According to a calculation of effective masses (r2SCAN on HSE06's structure, without spin-orbit coupling), Cu1 Nb1 Se4 Tl2 in No. 5 has an average hole effective mass of 1.54 m₀, a m*_DOS,e of 0.97 m₀, a lightest principal electron mass of 0.83 m₀, a heaviest principal electron mass of 1.42 m₀, an energy separation to the next conduction band at the CBM of 0.56 eV and a DOS effective mass m_d* for holes of 2.79 m₀.
At the r2SCANh level, Ba2InTaO6 in Fm-3m shows a magnetic moment of 0.0 μB per atom.
According to PBEsol, Zr3Te in I-4 has a calculated electronic band gap of 0.0 eV.
At the Boltzmann equation in PET-MAD, on a structure that the potential relaxed and DFT didn't level, Ca7SCl12 in R-3 (temperature: 300) shows a Tr(κ_L)/3 at 300 K (BTE, ML interatomic potential) of 1.37 W/m-K, a BTE-calculated κ_latt in the direction of easiest heat flow at 300 K (ML interatomic potential) of 1.73 W/m-K, a κ_L along the lowest-κ direction at 300 K (MLIP, BTE) of 1.20 W/m-K, a lattice thermal conductivity anisotropy ratio κ_max/κ_min at 300 K (BTE, machine-learned potential) of 1.44, a MLIP-BTE average κ_lat at 300 K with no isotope scattering of 1.39 W/m-K and an average phonon linewidth as a percentage of frequency at 300 K from a BTE calculation with a machine learning potential (MLP) of 2.8 %.